1. orthorhombic Ag1 Au3 La4 (No. 25): vdW-DF2 E_form -0.84 eV per atom